Computed values

optB88-vdW on rev-vdW-DF2 geometries predicts that an ordered monolayer of the alcohol C8H18O (R-OH → RO* + H*, R = octyl, H* on a surface anion) on bare monoclinic ZrO2(-111) (4.51 molecules per nm², 2 per cell) (remark: this kind of calculation missed its lab check; such changes were mostly too negative; protons moved, so the layer isn't quite the equation's product) has a change in work function on coating (the step in the vacuum level, with no band bending) of -1.52 eV.

r2SCAN+rVV10 on rev-vdW-DF2 geometries predicts that an ordered monolayer of the alcohol C10H5F17O (R-OH → RO* + ½ H2, R = 1H,1H,2H,2H-perfluorodecyl) on Pt(111) (clean surface) (2.5 molecules per nm², 1 per cell) (remark: this kind of calculation missed its lab check; such changes were mostly too negative) has a change in work function on coating of 0.25 eV.

r2SCAN+rVV10 on rev-vdW-DF2 geometries predicts that an ordered monolayer of the phosphonic acid C11H23O3P (R-PO(OH)2 → RPO3H* + H*, R = undec-10-enyl, H* on a surface anion) on unmodified AlN (101̄0) surface (4.32 molecules per nm², 2 per cell) (remark: this kind of calculation missed its lab check; such changes were mostly too negative; protons moved, so the layer isn't quite the equation's product; the molecules pull a cation off the surface, and may etch it) has a change in work function on coating (the step in the vacuum level, with no band bending) of -0.92 eV.

r2SCAN+rVV10 on rev-vdW-DF2 geometries predicts that an ordered monolayer of the silanetriol C4H12O3Si (O-H* + R-Si(OH)3 → O-Si(OH)2R* + H2O, R = butyl) on hydroxylated rutile SnO2(110), with 4.7 terminal OH and 4.7 bridging OH per nm² (4.66 molecules per nm², 2 per cell) (remark: this kind of calculation missed its lab check; sensitive to the slab's thickness; such changes were mostly too negative; the silanes aren't cross-linked; includes a rearrangement of the surface) has a change in work function on coating (the step in the vacuum level, with no band bending) of 0.16 eV.

rev-vdW-DF2 predicts that an ordered monolayer of the alcohol C18H38O (R-OH → RO* + ½ H2, R = octadecyl) on bare Ta(110) (5.21 molecules per nm², 2 per cell) (remark: this kind of calculation missed its lab check; such changes were mostly too negative) has a change in work function on coating of -2.53 eV.

BEEF-vdW on rev-vdW-DF2 geometries predicts that an ordered monolayer of the thiol C18H38S (R-SH → RS* + ½ H2, R = octadecyl) on Co(0001) (clean surface) (3.81 molecules per nm², 1 per cell) (remark: this kind of calculation missed its lab check; such changes were mostly too negative) has a change in work function on coating of -1.61 eV.

BEEF-vdW on rev-vdW-DF2 geometries predicts that an ordered monolayer of the carboxylic acid C11H5F17O2 (R-COOH → RCOO* + ½ H2, R = 1H,1H,2H,2H-perfluorodecyl) on Ir(111) (clean surface) (3.14 molecules per nm², 2 per cell) (remark: this kind of calculation missed its lab check; such changes were mostly too negative) has a change in work function on coating of 0.20 eV.

optB88-vdW on rev-vdW-DF2 geometries gives an ordered monolayer of the phosphonic acid C11H26NO3P (R-PO(OH)2 → RPO3H* + H*, R = 11-aminoundecyl, H* on a surface anion) on anatase-type TiO₂ with a clean exposed (101) plane (2.58 molecules per nm², 1 per cell) (remark: this kind of calculation missed its lab check; such changes were mostly too negative) a change in work function on coating (the step in the vacuum level, with no band bending) of -1.66 eV.

BEEF-vdW on rev-vdW-DF2 geometries predicts that an ordered monolayer of the carboxylic acid C12H24O3 (R-COOH → RCOO* + ½ H2, R = 11-hydroxyundecyl) on Ni(111) (clean surface) (4.81 molecules per nm², 1 per cell) (remark: this kind of calculation missed its lab check; such changes were mostly too negative) has a change in work function on coating of -2.00 eV.

BEEF-vdW on rev-vdW-DF2 geometries gives an ordered monolayer of the sulfonic acid C18H38O3S (R-SO3H → RSO3* + ½ H2, R = octadecyl) on bare Al(111) (4.84 molecules per nm², 1 per cell) (remark: this kind of calculation missed its lab check; such changes were mostly too negative; a thicker slab binds a little more weakly) a change in work function on coating of -1.85 eV.

rev-vdW-DF2 predicts that an ordered monolayer of C6H6O (R-OH → RO* + H*, R = phenyl, H* on a surface anion) on unmodified GaN (101̄0) surface (2.43 molecules per nm², 2 per cell) (remark: this kind of calculation missed its lab check; such changes were mostly too negative) has a change in work function on coating (the step in the vacuum level, with no band bending) of -0.86 eV.

optB88-vdW on rev-vdW-DF2 geometries gives an ordered monolayer of the silanetriol C8H20O3Si (O-H* + R-Si(OH)3 → O-Si(OH)2R* + H2O, R = octyl) on hydroxylated wurtzite ZnO(0001), with 5.6 bridging OH per nm² (3.7 molecules per nm², 2 per cell) (remark: this kind of calculation missed its lab check; the polar slab has an unscreened field; such changes were mostly too negative; the silanes aren't cross-linked; protons moved, so the layer isn't quite the equation's product; includes a rearrangement of the surface) a change in work function on coating (the step in the vacuum level, with no band bending) of 2.16 eV.